Calculated properties

compound; space group; case; functional; remark; result; measured
LiScO2; I41/amd; -; DFT-HSE06; -; calculated Eg^dir 5.752 eV; -
Zn2Si2P3Sb; C2; on the lattice of Cd2Si2P3Sb; DFT-HSE06; -; calculated Eg^dir 1.429 eV; -
GeClBr; C2/m; P = 1 GPa; rVV10; -; atomic volume 27.1 Å³/atom; -
TaAgAl; I4mm; -; DFT-PBEsol; -; atomic volume 16.3 Å³/atom; -
Co2MnAl; P4/mmm; -; DFT-r2SCAN; -; atomic volume 11.4 Å³/atom; -
Sc4Pd3AuAg4; Imm2; -; LAK; -; N(E) within ~0.4 eV of EF 0.472 states/eV per atom; -
HfSn2PtS8; C2/m; ε_biax = +3% in the (100) plane, all other strains zero; DFT-r2SCAN; -; calculated Eg^dir 1.120 eV; -
KCu2As2; I4/mmm; -; SG4; -; N(E) within ~0.2 eV of EF 0.289 states/eV per atom; -
anticotunnite Li2O; -; uniaxial strain ε = +1% along [010]; HSE06+BSE; -; "exciton binding energy (lowest direct state) 0.938 eV; excitation energy of the lowest-lying bright excitonic state 6.472 eV; index of refraction at 589 nm (excitons included) 1.810"; unstrained Li2O (Fm-3m): refractive index = 1.644 (at 589.3 nm, 293 K)
NbOCl2Br; C2/m; P = 8 GPa; HSE06+D3(BJ); without LO-TO splitting; ω_max(Γ) 446 cm^-1; -
CaCu4P2; R-3m; (0001) in-plane biaxial strain of -0.5%; r2SCAN+D3(BJ)-ATM; -; atomic volume 14.4 Å³/atom; -
Cs4TlI4Cl; I4; -; DFT-PBEsol; -; atomic volume 50.6 Å³/atom; -
K2CdSiTe4; I-42m; +2.4% shear deformation between [110] and [001]; PET-MAD-S 1.6 (machine-learned potential); -; "elastic strain energy 0.521 meV/atom; shear stress 0.221 GPa"; -
Tl3Cd2Cl7; I4/mmm; -; DFT-PBEsol; -; E_form -1.04 eV/atom; -
NiO; R-3m; uniaxial strain ε = -0.75% along [11-20]; DFT-PBEsol; -; net spin moment 0.00 μ_B/atom; -
MoAgNi2; Pmm2; -; DFT-PBEsol; -; E_form 0.23 eV/atom; -